Calculations on Bi4 S5 Se1 [#6] with r²SCAN+D4 yield a harmonic mean of the directional hole effective masses of 0.671 m_e and a formation energy referenced to the R3̄m phases of Bi₂Se₃ and Bi₂S₃ of -2.757 meV/atom. Calculations on a sheet of Hf3TiS8 with SCAN yield an ionisation energy of 6.59 eV. Calculations on Heusler TiFe₂Sn(110) surface (thickness t = 8.4 Å) with PBE (remark: doubtful) yield a mean density of states in a window of roughly ±0.2 eV centred on EF of 1.075 states/eV per atom. Calculations on the (001) surface of tetragonal WSi2 [I4/mmm] (3.9 Å film) with PBE yield a computed bandgap of 0.00 eV. In the lab, WSi2 (hexagonal, P6222) shows a band gap of 0.4 eV (film, from temperature dependence of resistivity, resistivity versus temperature). Calculations on a (001) film of NbC (about 11 Å thick, with Ti for the outermost Nb) with r²SCAN yield a mean density of states in a window of roughly ±0.2 eV centred on EF of 0.386 states/eV per atom. With r²SCAN, we obtain for a neutral S-on-Te antisite in a sheet of Hf1 S3 Te1 Zr1 (36-atom host supercell, chemical potentials taken from the elemental phases) a defect formation enthalpy ΔHf of -1.23 eV. With PBEsol, we obtain for a neutral S interstitial in MnS (manganese sulfide) [#166] (28-atom host supercell) a total magnetic moment per cell of 0.000 μ_B and a max. atomic spin moment ms of 3.852 μ_B. With LDA, we obtain for S1 Te2 Zn3 [#119] a harmonic mean of the directional hole effective masses of 0.209 m_e.